First-principles data

We ran PBEsol on the Ta-Pd-Au-Al compound Ta2PdAuAl2 (C2/m) and found that its elastic Debye temperature θ_D is 382.6 K.